DFT results

Task: estimate the HISS result for GaZn2Ge in R3m (on the lattice of GaAl2Ge).
Answer: calculated bandgap 0.0 eV

Q: What does SCAN give for Mg4ZnO5 in I4/m (remark: doubtful: it includes the strain energy of another functional's geometry)?
A: The heat of formation is -2.8 eV atom⁻¹.

Q: What does revPBE0 give for CaIrO3-type magnesium metagermanate?
A: The highest Γ-point phonon frequency of the simulation cell is 755.7 cm⁻¹.

Task: estimate the rVV10 result for Ti4S5Te3 in P3m1.
Answer: N(E) within ~0.4 eV of EF 0.564 states/eV per atom, modulus of rigidity (Hill average) 16.42 GPa, Young's modulus (Voigt–Reuss–Hill average) 42.79 GPa, elastic stiffness constant C11 97.91 GPa, elastic stiffness constant C12 29.71 GPa and elastic stiffness constant C13 14.40 GPa

Q: What does r2SCAN meta-GGA give for TiNi3Li2 in P4/mmm, tetragonal (lattice parameters set to TiNi3Zn2 values)?
A: The bulk resistivity × MFP, c direction is 9.767 10⁻¹⁶ Ω m².

Q: What does r2SCAN+rVV10 give for HfMoSe2Te2 in P-6m2, hexagonal?
A: The average volume per atom is 25 Å³ per atom.

Q: What does HSE06 hybrid DFT give for BeZn3Se4 in I-42m?
A: The calculated minimum direct band gap is 2.911 eV.

Task: estimate the HISS result for Nb2PtAu in Cmmm, orthorhombic.
Answer: calculated bandgap 0.0 eV

Task: estimate the GGA-PBEsol result for KLiZnTe2 in I-4m2, tetragonal (remark: doubtful).
Answer: directionally averaged hole effective mass (harmonic mean) 0.623 m_0

Q: What does vdW-DF give for HgPtCl6 in C2/m, monoclinic (uniaxially strained by +3% along [001], zero transverse strain)?
A: The calculated bandgap is 0.9 eV.

Q: What does TPSS give for Ti2VSi3 in Amm2, orthorhombic (+0.8% equibiaxial strain in (100))?
A: The N(E) within ~0.2 eV of EF is 0.648 states/eV per atom.

Q: What does rSCAN give for KRbSe in F-43m, cubic?
A: The average volume per atom is 41 Å³ per atom.

Task: estimate the SCAN+rVV10 result for Pd2AgZn in Fm-3m, cubic (P = 16 GPa).
Answer: calculated bandgap 0.0 eV

Q: What does GGA-PBEsol give for PbZn3Te4 in P-43m, cubic?
A: The heat of formation is -0.2 eV atom⁻¹.

Q: What does M11 give for KIrSe2 in R3m, rhombohedral?
A: The calculated minimum direct band gap is 6.392 eV.

Q: What does GGA-PBEsol give for Ca5B3O9F in Cm, monoclinic (under uniaxial strain of -1.5% in the [010] direction) (remark: without LO-TO splitting)?
A: The highest Γ-point phonon frequency is 1332 cm⁻¹.

Q: What does GGA-PBEsol give for In2GaAl2P5 in I-4m2?
A: The heat of formation is -0.4 eV atom⁻¹.

Task: estimate the GGA-PBEsol result for TaAu in Cmme, orthorhombic.
Answer: bulk modulus B 199 GPa

Task: estimate the r2SCAN meta-GGA result for Ti2Rh2Co3Ni in Fmmm, orthorhombic (uniaxially strained by +2.4% along [001], zero transverse strain).
Answer: lowest zone-centre optic mode frequency (negative when imaginary) 99.47 cm⁻¹

Q: What does PET-MAD-S 1.6 (machine-learned potential) give for In3Al2P4Sb in R3m, rhombohedral?
A: The bulk modulus B is 64 GPa.

Q: What does r2SCAN meta-GGA give for Mg3CdSe4 in R-3m, rhombohedral?
A: The lowest zone-centre optic mode frequency (negative when imaginary) is 63.07 cm⁻¹, the mean electronic dielectric constant ε∞ is 6.526, the mean κ_lat (T = 300 K) is 2.196 W/(m·K), the κ_lat ⊥ c at room temperature is 2.302 W/(m·K), the c-axis phonon thermal conductivity κph at room temperature is 1.984 W/(m·K) and the direction-averaged lattice contribution to the thermal conductivity at room temperature with every element isotopically pure is 2.224 W/(m·K).

Task: estimate the r2SCAN meta-GGA result for HfTiSn2C4 in P3m1, trigonal.
Answer: heat of formation 0.2 eV atom⁻¹

Task: estimate the GGA-PBEsol result for SrAlGaB2O7 in R3, rhombohedral (under biaxial strain of +3% in the (0001) plane, other dimensions fixed) (remark: without LO-TO splitting).
Answer: highest Γ-point phonon frequency 1215 cm⁻¹

Q: What does r2SCAN meta-GGA give for Lu2BiAsO8 in C2, monoclinic (-1.2% equibiaxial strain in (001))?
A: The static relative permittivity is 17.